DFT results

With r2SCAN+rVV10, we obtain for MgTa2O6 (100) [P42/mnm] with a TiN (100) [Fm-3m] overlayer (remark: this method failed a lab check: work of separation) an interface separation energy of 0.838 J/m2.
With r2SCAN+rVV10, we obtain for KZnF3 (100) [Pm-3m] with a Pd3Sn (100) [Pm-3m] overlayer (remark: this method failed a lab check: work of separation) an interface separation energy of 1.06 J/m2.
With r2SCAN+rVV10, we obtain for Cu2WS4 (001) [I-42m] with a TlInS2 (10-10) [P63/mmc] overlayer an interface separation energy of 0.200 J/m2, a d_min (film–substrate) of 3.16 Å and an interface dipole (ID) of -0.208 eV.
With r2SCAN+rVV10, we obtain for NbN (10-11) [P-6m2] with a Zr5Si3 (10-10) [P63/mcm] overlayer an interface separation energy of 3.42 J/m2, a d_min (film–substrate) of 2.34 Å and a work function of Zr5Si3 minus that of NbN of -0.0984 eV.
With r2SCAN+rVV10, we obtain for GaP (110) [F-43m] with a TaMoN (001) [P4/nmm] overlayer (remark: this method failed a lab check: work of separation) an interface separation energy of 1.24 J/m2.
With r2SCAN+rVV10, we obtain for R-3m NaScO2(10-14) on I4/mmm SnF4(001) an interface separation energy of 0.317 J/m2, a d_min (film–substrate) of 2.39 Å and an interface dipole (ID) of -1.87 eV.
Calculations on Cu2SnTe3 (101) [Imm2] with a NiSi2 (111) [Fm-3m] overlayer with r2SCAN+rVV10 yield an interface separation energy of 1.20 J/m2, a d_min (film–substrate) of 2.41 Å and a work function of NiSi2 minus that of Cu2SnTe3 of 0.103 eV.
With r2SCAN+rVV10, we obtain for P63/mmc AuSn(10-10) on C2/c SrAl4O7(100) (remark: this method failed a lab check: work of separation) an interface separation energy of 0.629 J/m2.
With r2SCAN+rVV10, we obtain for ZrCoBi (110) [F-43m] with an Ag (111) [Fm-3m] overlayer, lattice match 3 (remark: this method failed a lab check: work of separation) an interface separation energy of 2.06 J/m2.
With r2SCAN+rVV10, we obtain for LuNbO4 (010) [C2/c] with a Sr3GeO (010) [Pnma] overlayer an interface separation energy of 1.05 J/m2, a d_min (film–substrate) of 2.15 Å and an interface dipole (ID) of -1.58 eV.
Calculations on Ir3Ge7 (100) [Im-3m] with a Pt (100) [Fm-3m] overlayer with r2SCAN+rVV10 yield an interface separation energy of 3.78 J/m2, a d_min (film–substrate) of 2.41 Å and a work function of Pt minus that of Ir3Ge7 of 1.46 eV.
With r2SCAN+rVV10, we obtain for Sn2S3 (001) [Pnma] with a TiW (111) [Fd-3m] [bcc (111)] overlayer (remark: this method failed a lab check: work of separation) an interface separation energy of 3.88 J/m2.